First-principles data

| Crystal | Case | Method | Remark | Binding energy (positive if bound) relative to interstitial F 6.3 Å into the amorphous InGaZnO4 (Fermi level at the VBM of amorphous InGaZnO4) [eV] | Binding energy (positive if bound) relative to interstitial F 6.3 Å into the amorphous InGaZnO4 (Fermi level at mid-gap of amorphous InGaZnO4) [eV] |
|---|---|---|---|---|---|
| N on O's site with added F near the interface of amorphous Al2O3 on amorphous InGaZnO4 | 0.2 Å into the amorphous InGaZnO4 from interface 1 | r2SCAN meta-GGA | one site in one model; includes a wider rearrangement of the stack; its depth differs with its charge; not checked against measurements | 1.42 | 1.42 |